{"formula": "P_Cl in free-standing monolayer BiOCl", "xc": "rev-vdW-DF2", "remark": "one charge is never the lowest in HSE06 (negative U); such values missed their lab check", "transition level above valence band (-1/-2) [eV]": 1.96, "transition level below conduction band (-1/-2) [eV]": 0.79, "transition level relative to the vacuum level (-1/-2) [eV]": -5.70}
{"formula": "initially bare monoclinic HfO2(-111), after adding 10.7 HF per nm²", "case": "one impact of a neutral 50 eV Ar atom, incident along the normal, on a line that passes 1.26 Å from H 0.3 Å below the top and 1.79 Å from F 0.2 Å below the top, slab at 0 K", "xc": "RPBE on r2SCAN geometries", "remark": "not checked against measurements; a longer run might end differently; one trajectory, not a mean", "lasting energy change (of the relaxed slab and whatever left it, at rest, over the untouched slab and the free projectile) [eV]": 0.48}
{"formula": "m-ZrO2", "case": "pair made of a La-for-Zr substitution and a Cl-for-O substitution, charge -1, spin 1/2, on the O site with 3 Zr at a mean 2.09 Å, about C1 symmetry, nucleus: O with 4 Zr at 2.11 to 2.38 Å, 2.13 Å from the atom with the most spin", "xc": "DD-PBE0 on HSE06 geometries", "remark": "the sign means little, as η is near 1", "quadrupole coupling eQVzz/h of ¹⁷O [MHz]": 0.49}
{"formula": "a shorted capacitor of tetragonal (P4mm) PbTiO3 (001) between Ir(001) electrodes", "case": "16 cation planes thick, ending in TiO2 below and PbO above, fcc Ir strained to fit the film, abrupt single-domain model, polarized away from the top interface, at the interface that the polarization points toward", "xc": "r2SCAN+rVV10", "remark": "not checked against measurements", "areal density of contacts from the film's O to the electrode's Ir [per nm²]": 13.3, "shortest length of contacts from the film's O to the electrode's Ir [Å]": 2.13, "mean length of contacts from the film's O to the electrode's Ir [Å]": 2.14, "areal density of contacts from the film's Ti to the electrode's Ir [per nm²]": 26.6, "shortest length of contacts from the film's Ti to the electrode's Ir [Å]": 2.73, "mean length of contacts from the film's Ti to the electrode's Ir [Å]": 2.73}
{"formula": "Cu", "sg": "Fm-3m, #225", "case": "substitutional Mn-Ru pair (both on Cu sites), 108 atoms in the defect-free supercell", "xc": "PBEsol on rescaled r2SCAN geometries", "remark": "the same calculation in r2SCAN missed its lab check on indium's pairs in Cu and Ag", "binding energy (of the most stable configuration found, positive if they attract) [eV]": 0.281}
{"formula": "amorphous In-Zn oxide (In:Zn = 1:1)", "case": "Zn atom (bonded to 4 O; 3.39 Å from the defect) at an O vacancy (charge +2; the missing O was bonded to 2 In and 2 Zn; nearest metals Zn at 2.1 Å, Zn at 2.2 Å, In at 2.3 Å, In at 2.8 Å and In at 3.3 Å)", "xc": "HSE06 on r2SCAN geometries", "remark": "such values missed their lab check; a learned potential made the glass", "quadrupole coupling C_Q of ⁶⁷Zn [MHz]": 17.5}
{"formula": "amorphous In-Ga-Zn oxide (In:Ga:Zn = 2:1:3)", "case": "O atom (of a hydroxyl; neighbours Zn at 2.05 Å (which has 4 O), Zn at 2.13 Å (4 O), In at 2.29 Å (6 O); H at 0.967 Å; 0.97 Å from the defect) at interstitial H (charge -1; as a hydroxyl; nearest metals Zn at 2.5 Å, Zn at 2.6 Å, In at 2.8 Å, Ga at 3.0 Å and In at 3.2 Å)", "xc": "LAK on r2SCAN geometries", "remark": "such values missed their lab check; a learned potential made the glass; it may ionize in a larger cell; metals trap two of the electrons, and in HSE06 such forms are almost never as stable as charge +1; includes a lasting rearrangement of the glass", "quadrupole coupling C_Q of ¹⁷O [MHz]": -6.96, "field-gradient asymmetry η": 0.23}
{"formula": "cubic Y2O3", "sg": "Ia-3, #206", "case": "pair made of a N-for-O substitution and a N-for-O substitution, charge +2, spin 1, about C2 symmetry, nucleus: O with 4 Y at 2.18 to 2.37 Å, 3.45 Å from the atom with the most spin, mean of 2 alike", "xc": "DD-PBE0 on HSE06 geometries", "isotropic ¹⁷O hyperfine coupling a [MHz]": -0.49, "axial ¹⁷O hyperfine coupling b (A∥ = a + 2b) [MHz]": -0.66, "quadrupole coupling eQVzz/h of ¹⁷O [MHz]": -1.10, "net spin on the atom (in its Voronoi cell) [electrons]": 0.013}
{"formula": "In2O3 in the amorphous state", "case": "In atom (bonded to 5 O at 2.04 to 2.19 Å), quenched, defect-free, sample ID 7", "xc": "LAK on r2SCAN geometries", "remark": "such values missed their lab check, which had only other elements; a learned potential made the glass", "quadrupole coupling C_Q of ¹¹⁵In [MHz]": 174}
{"formula": "3C-SiC", "sg": "F-43m", "case": "C on Si's site next to interstitial H, 3C polytype, charge 0, spin 1/2, about C3v symmetry, nucleus: C with 4 Si at 1.88 to 1.89 Å, 5.07 Å from the atom with the most spin", "xc": "r2SCAN on HSE06 geometries", "net spin on the atom (in its Voronoi cell) [electrons]": 0.002}
{"formula": "HfB2", "sg": "P6/mmm, #191", "case": "AlB2 prototype, [2-1-10] tensile loading, all other stresses zero", "xc": "r²SCAN", "remark": "past the first instability in r2SCAN", "lowest phonon frequency (over a small supercell's wavevectors without the translations, negative if imaginary, at 12.5% tensile strain) [THz]": 3.01, "lowest phonon frequency (over a small supercell's wavevectors without the translations, negative if imaginary, at 20% tensile strain) [THz]": -10.12}
{"formula": "amorphous-phase Ru36W54N10", "case": "melted and then quenched", "xc": "PBEsol", "remark": "a learned potential made the glass", "density of states at the Fermi level [states/(eV atom)]": 0.73}
{"formula": "hydroxylated hexagonal La2O3(0001), with 10.0 OH per nm²", "case": "C atom (in C7H12HfNO; bonded to H, 2 C and Hf; one of 5 alike) of the adsorbed product of the step O-Hf(C5H5)(NMe2)2* + H2O → O-Hf(C5H5)(NMe2)(OH)* + HNMe2 (earlier: HfCp(NMe2)3 binds at O-H and loses NMe2 as HNMe2), coverage 0.83 per nm²", "xc": "PBEsol ΔSCF on r2SCAN+rVV10 geometries", "remark": "not checked against measurements; one of several forms of this termination; the surface is metastable, as it has a lower form; the product may have lower forms; a little less sure, as it converged slowly", "core-level C 1s binding-energy shift (relative to C bonded to H, 2 C and Hf in gaseous HfCp(NMe2)3) [eV]": -1.56}
{"formula": "amorphous Ga-Zn oxide (Ga:Zn = 1:2)", "case": "O atom (bonded to 1 Ga and 2 Zn; 3.36 Å from the defect) at an O vacancy holding one H (charge -1; as H on metal; the missing O was bonded to 2 Ga and 1 Zn; nearest metals Zn at 1.8 Å, Ga at 1.9 Å, Ga at 2.1 Å, Zn at 2.7 Å and Ga at 3.4 Å)", "xc": "HSE06 on r2SCAN geometries", "remark": "such values missed their lab check; a learned potential made the glass; metals trap two of the electrons, and in HSE06 such forms are almost never as stable as charge +1", "quadrupole coupling C_Q of ¹⁷O [MHz]": 5.55}
{"formula": "Ge-I", "case": "pair made of a substitutional N impurity and a substitutional B impurity, overall spin moment 0 μB when the defect charge is 0, 1 μB when it is -1", "xc": "r²SCAN", "remark": "the pair isn't bound at some charges; this method missed its lab check", "transition level above valence band (0/-1) [eV]": 0.35, "transition level below conduction band (0/-1) [eV]": 0.10}
{"formula": "silver interstitial in amorphous HfSiO4", "case": "charge state q = 0, lowest-energy site per supercell, averaged over supercells", "xc": "HSE06 on r2SCAN geometries", "remark": "not checked against measurements; a learned potential made the glass; an electronic state is unsure", "solution energy (against a free Ag atom) [eV]": -0.19}
{"formula": "α-cristobalite SiO2(101) surface with 4.9 F atoms per nm²", "case": "C atom (bonded to 3 H and C; C-C 1.52 Å) of intact adsorbed Hf(NEtMe)4, at a coverage of 0.61/nm²", "xc": "PBEsol ΔSCF on r2SCAN+rVV10 geometries", "remark": "not checked against measurements", "core-level C 1s binding-energy shift (relative to C bonded to 3 H and C in gaseous Hf(NEtMe)4) [eV]": 0.86}
{"formula": "the reaction CH3C* → CH3* + C* on Al-terminated NiAl(100)", "xc": "harmonic transition-state theory on r2SCAN+rVV10//rev-vdW-DF2", "remark": "the same calculation in rev-vdW-DF2 missed its lab check on barriers", "log10 of the forward rate constant in s⁻¹ (200 °C)": -1.4, "log10 of the forward rate constant in s⁻¹ (300 °C)": 1.1, "log10 of the forward rate constant in s⁻¹ (400 °C)": 2.8, "log10 of the backward rate constant in s⁻¹ (300 °C, per site at unit coverages)": -6.6}
{"formula": "reaction Rh(Cp)* → Rh(cyclo[CCHCHCHCH])* + H* on Si-terminated MnP-type RhSi(011) (axes b < a < c) precovered with 15.2 Si per nm²", "case": "1.58 nm² surface supercell", "xc": "r2SCAN+rVV10//rev-vdW-DF2", "remark": "the same calculation in rev-vdW-DF2 missed its lab check on clean surfaces' barriers; the surface itself rearranges", "activation barrier from the adsorbed reactant [eV]": 1.31}
{"formula": "pristine GaN (10-10) facet", "case": "C atom (bonded to O, and to N and Ga of the surface) of intact adsorbed CO, at a coverage of 1.01/nm²", "xc": "HSE06 ΔSCF on r2SCAN+rVV10 geometries", "remark": "its lab check passed, but had no case like this", "core-level C 1s binding energy (from the vacuum level of the adsorbate-free surface, calibrated to one measured line) [eV]": 291.57}
{"formula": "amorphous gallium zinc oxide with an atomic Ga:Zn ratio of 1:1", "case": "O atom (bonded to 2 Ga and 1 Zn at 1.82 to 2.18 Å), quenched, defect-free, sample ID 3", "xc": "LAK on r2SCAN geometries", "remark": "such values missed their lab check; a learned potential made the glass", "quadrupole coupling C_Q of ¹⁷O [MHz]": 3.64}
{"formula": "rearranged form of fluorinated α-Al2O3(1-102), with terminal F and bridging F, after replacing 0.8 O per nm² by 2 F each", "case": "reaction O(surface) + F2(g) → 2 F(surface) + 1/2 O2(g), 1.22 nm² cell", "xc": "HSE06//r2SCAN+rVV10", "remark": "not checked against measurements; a rebuilt layer, which a real surface needn't reach", "mean reaction energy (from zero up to this coverage) [eV]": -4.39}
{"formula": "gaseous Hf(NMe2)3(NSi2H6)", "case": "name: tris(dimethylamido)(disilylamido)hafnium", "xc": "binary-encounter-Bethe (BEB) theory on G0W0 levels//ωB97X-D3(BJ)", "remark": "not checked against measurements", "total electron-impact ionization cross section at 70 eV [Å²]": 42.0, "total electron-impact ionization cross section at 100 eV [Å²]": 40.4, "total electron-impact ionization cross section at 200 eV [Å²]": 31.5, "total electron-impact ionization cross section at 500 eV [Å²]": 18.3, "total electron-impact ionization cross section at 1000 eV [Å²]": 11.0}
{"formula": "amorphous In-Ga-Zn oxide (In:Ga:Zn = 1:1:2)", "case": "Ga atom (bonded to 4 O; 3.99 Å from the defect) at an O vacancy holding one H (charge +1; as H on metal; the missing O was bonded to 2 Ga and 1 Zn; nearest metals Ga at 1.7 Å, Zn at 2.1 Å, Ga at 2.4 Å, Zn at 3.5 Å and Zn at 3.6 Å)", "xc": "r²SCAN", "remark": "not checked against measurements; a learned potential made the glass; without the cell's charged background, about 0.2 eV higher per unit of positive charge; with the core hole its sign may differ", "initial-state Ga 1s binding-energy shift (relative to its element's mean in the defect-free film) [eV]": 0.12, "initial-state Ga 1s binding-energy shift (relative to the same atom without the defect) [eV]": 0.02}